With GGA-PBEsol, we obtain for Pd2Pt2Ni7 in C2/m (on the lattice of Co2Pt2Ni7) a nearest-neighbor distance averaged over all atoms of 2.472 angstrom and a mean Pd-site bond distance (CN = 12) of 2.532 angstrom. With GGA-PBEsol, we obtain for Al2CuCoIr2Ti2 in P-4m2, tetragonal (spiral magnetic structure, 120° turn angle) a nearest-neighbor distance averaged over all atoms of 2.588 angstrom. Calculations on NbAu3S3Se in R3m, rhombohedral (same cell size and shape as Ag3NbS3Se) with GGA-PBEsol yield a nearest-neighbor distance averaged over all atoms of 2.417 angstrom and a mean Au-site bond distance (CN = 4) of 2.526 angstrom. With r²SCAN, we obtain for GaCuMg6 in Amm2, orthorhombic ([100]–[010] shear strain: +0.75%) a nearest-neighbor distance averaged over all atoms of 2.941 angstrom, a minimum first-shell distance around Ga of 2.955 angstrom and a longest Ga–neighbour distance in the first coordination sphere of 3.119 angstrom. With r²SCAN, we obtain for Rh4SrP3 in P4/mmm, tetragonal ([110]–[001] shear strain: +2.4%) a nearest-neighbor distance averaged over all atoms of 2.432 angstrom, a minimum first-shell distance around P of 2.312 angstrom and a longest P–neighbour distance in the first coordination sphere of 2.428 angstrom. With r²SCAN, we obtain for Sn3PtSr in I4mm, tetragonal (same cell size and shape as SrPtGe3) a nearest-neighbor distance averaged over all atoms of 2.627 angstrom and a mean radius of the first coordination shell around the tin site of 2.647 angstrom. Calculations on TaCr3Cu2S8 in R-3m, rhombohedral (120° spin configuration) with GGA-PBEsol yield a nearest-neighbor distance averaged over all atoms of 2.266 angstrom. With r²SCAN, we obtain for Sr2Ra2SiGe in P-4m2, tetragonal (same cell size and shape as Ba2Sr2SiGe) a nearest-neighbor distance averaged over all atoms of 3.394 angstrom and a mean Ra-site bond distance (CN = 4) of 3.399 angstrom. Calculations on ReNaO4 in I41/amd, tetragonal with GGA-PBEsol (remark: doubtful) yield a nearest-neighbor distance averaged over all atoms of 1.841 angstrom. With r²SCAN, we obtain for Pd3Au2Al in Cmmm (-3% biaxial strain in the (001) plane, other dimensions held) a nearest-neighbor distance averaged over all atoms of 2.628 angstrom, a minimum first-shell distance around Pd of 2.578 angstrom and a longest Pd–neighbour distance in the first coordination sphere of 3.198 angstrom. Calculations on Cd3STe2 in Imm2, orthorhombic ((001) biaxial strain, ε∥ = -3%, ε⊥ = 0) with r²SCAN yield a nearest-neighbor distance averaged over all atoms of 2.599 angstrom, a minimum first-shell distance around Cd of 2.506 angstrom and a longest Cd–neighbour distance in the first coordination sphere of 2.780 angstrom. Calculations on C6H10Cl4N4Ni in P-1 (on the lattice of C6H10Cl4N4Pt) with r2SCAN+D3(BJ) yield a nearest-neighbor distance averaged over all atoms of 1.272 angstrom and a mean Ni-site bond distance (CN = 4) of 2.191 angstrom. With r²SCAN, we obtain for InCu6Ba2 in P-3m1, trigonal (same cell size and shape as Ba2Ag6In) a nearest-neighbor distance averaged over all atoms of 2.803 angstrom and a mean Cu-site bond distance (CN = 5) of 2.721 angstrom. With r²SCAN, we obtain for Mo6NbTi in P4/mmm, tetragonal ([110]–[001] shear strain: +3%) a nearest-neighbor distance averaged over all atoms of 2.714 angstrom, a minimum first-shell distance around Mo of 2.711 angstrom and a longest Mo–neighbour distance in the first coordination sphere of 2.773 angstrom. Calculations on Al4Ru2Ni4Co in P3m1, trigonal ([11-20]–[1-100] shear strain: +2.25%) with GGA-PBEsol yield a nearest-neighbor distance averaged over all atoms of 2.403 angstrom, a minimum first-shell distance around Ni of 2.418 angstrom and a longest Ni–neighbour distance in the first coordination sphere of 2.917 angstrom. Calculations on Sn2TaS6 in R-3, rhombohedral (same cell size and shape as VSn2S6) with r2SCAN+D3(BJ) yield a nearest-neighbor distance averaged over all atoms of 2.480 angstrom and a mean Ta-site bond distance (CN = 6) of 2.454 angstrom.